Simulation summary

* (0001) trigonal EuCd$_2$As$_2$ surface (space group P$\bar{3}$m1), d$_{slab}$ = 14.2 Å: PBEsol total magnetic moment per atom 1.40 μ_B/atom